Simulation summary

crystal & space group & functional & result \\
\hline
tetragonal Rh3Ti2Sc & P4/mmm & DFT (r2SCAN) & bulk modulus 168 GPa \\
Ta5Nb2W & Pbam & DFT (r2SCAN) & interband ε2 (0.5 eV) 124; interband ε2 (0.75 eV) 73; interband ε2 (1 eV) 55; interband ε2 (1.25 eV) 42; interband ε2 (1.5 eV) 34; interband ε2 (2 eV) 23 \\